[PBE+D3(BJ)] BiSbTe3 (space group Cm, monoclinic): average volume per atom = 32.5 Å3/atom